{"compound": "(310)-oriented Au₇Cu₁₁Si₂ surface", "space_group": "C2", "method": "r2SCAN", "surface energy per unit area [J/m2]": 1.31}
{"compound": "Bi2NiO4", "space_group": "P4/ncc", "system": "(001) surface, no spin", "method": "r2SCAN", "surface energy per unit area [J/m2]": 0.53}
{"compound": "BaNd4Os5Si15", "space_group": "I4", "system": "(001) surface", "method": "r2SCAN", "surface energy per unit area [J/m2]": 1.41}
{"compound": "V6WRu", "space_group": "I4/mmm", "system": "(104) surface", "method": "r2SCAN", "surface energy per unit area [J/m2]": 3.27}
{"compound": "(010)-oriented Ti₂ZrN₃ surface", "space_group": "Immm", "method": "r2SCAN", "surface energy per unit area [J/m2]": 1.46}
{"compound": "(001)-oriented Al₃Cu₂₆PtSc₆ surface", "space_group": "P4̄m2", "method": "r2SCAN", "surface energy per unit area [J/m2]": 1.75}
{"compound": "(110)-oriented W₃HfCs₂O₁₂ surface", "space_group": "P4₃32", "method": "r2SCAN", "remark": "perhaps lowered by a distortion", "surface energy per unit area [J/m2]": 0.84}
{"compound": "(101)-oriented Si₅B₁₁C₅P₁₁ surface", "space_group": "Pmm2", "method": "r²SCAN+rVV10", "remark": "may be polar", "surface energy per unit area [J/m2]": 3.09}
{"compound": "NdCuO3", "space_group": "R-3c", "system": "(10-14) surface", "method": "r2SCAN", "surface energy per unit area [J/m2]": 1.24}
{"compound": "(101̄1)-oriented ZnMgLi₆P surface", "space_group": "P3m1", "method": "r2SCAN", "surface energy per unit area [J/m2]": 0.59}
{"compound": "(311)-oriented pyrite-type SnO₂ surface", "space_group": "Pa3̄", "method": "r2SCAN", "surface energy per unit area [J/m2]": 1.55}
{"compound": "NiRuSbTe3", "space_group": "P21", "system": "(001) surface", "method": "r2SCAN", "surface energy per unit area [J/m2]": 0.49}
{"compound": "(102)-oriented CdLa₂BaSe₅ surface", "space_group": "I4/mcm", "method": "r²SCAN+rVV10", "surface energy per unit area [J/m2]": 0.65}
{"compound": "Li2Ca9Sn3O4", "space_group": "Cmmm", "system": "(010) surface", "method": "r²SCAN+rVV10", "surface energy per unit area [J/m2]": 0.87}
{"compound": "(001)-oriented Hf₄Ge₅Se₅ surface", "space_group": "I4mm", "method": "r²SCAN+rVV10", "surface energy per unit area [J/m2]": 0.19}
{"compound": "(110)-oriented Mo₃Sb surface", "space_group": "Pm3̄n", "method": "r2SCAN", "surface energy per unit area [J/m2]": 1.85}
{"compound": "NbV7F16", "space_group": "Immm", "system": "(010) surface", "method": "r²SCAN+U", "surface energy per unit area [J/m2]": 0.78}
{"compound": "sinhalite (AlMgBO₄)", "system": "(011) slab", "method": "r2SCAN", "surface energy per unit area [J/m2]": 1.56}
{"compound": "(011)-oriented Al₂Ni₁₀Y₅ surface", "space_group": "Imm2", "system": "non-spin-polarized", "method": "r2SCAN", "surface energy per unit area [J/m2]": 1.59}
{"compound": "IrAl2", "space_group": "Fm-3m", "system": "(111) surface", "method": "r2SCAN", "surface energy per unit area [J/m2]": 1.36}
{"compound": "(110)-oriented FeMn₃ surface", "space_group": "Pmmm", "method": "r2SCAN", "surface energy per unit area [J/m2]": 1.77}
{"compound": "(1̄11)-oriented Lu₃₁CaLiO₄₆ surface", "space_group": "P1", "method": "r2SCAN", "remark": "may be polar", "surface energy per unit area [J/m2]": 1.11}
{"compound": "(010)-oriented NiW₃B₃ surface", "space_group": "Cmcm", "system": "non-spin-polarized", "method": "r2SCAN", "surface energy per unit area [J/m2]": 3.54}
{"compound": "Ni3ZnN", "space_group": "Pm-3m", "system": "(110) surface, no spin", "method": "PBEsol", "surface energy per unit area [J/m2]": 2.04}
{"compound": "ZnIn8Al6SiP16", "space_group": "P-4", "system": "(112) surface", "method": "r²SCAN+rVV10", "surface energy per unit area [J/m2]": 0.99}
{"compound": "(001)-oriented Au₂₀Co₁₈Ge₃ surface", "space_group": "I4/mmm", "method": "r2SCAN", "surface energy per unit area [J/m2]": 0.49}
{"compound": "(110)-oriented LiAgMg₂PdP₂O₁₂S surface", "space_group": "C2/c", "method": "r²SCAN+rVV10", "surface energy per unit area [J/m2]": 0.79}
{"compound": "HfZrO4", "space_group": "P-4m2", "system": "(102) surface", "method": "r2SCAN", "surface energy per unit area [J/m2]": 1.31}
{"compound": "(101̄1)-oriented Ag₃LuSb₂S₆ surface", "space_group": "R3̄", "method": "r²SCAN+rVV10", "remark": "may be polar", "surface energy per unit area [J/m2]": 0.70}
{"compound": "(0001)-oriented AlPt₂Y surface", "space_group": "P6₃/mmc", "method": "r2SCAN", "surface energy per unit area [J/m2]": 1.54}
{"compound": "(001)-oriented Nb₆Ra₄O₁₃ surface", "space_group": "I4/mmm", "method": "PBEsol", "surface energy per unit area [J/m2]": 0.32}
{"compound": "(0001)-oriented GeW₈Se₇S₈ surface", "space_group": "P3m1", "method": "r²SCAN+D4", "surface energy per unit area [J/m2]": 0.17}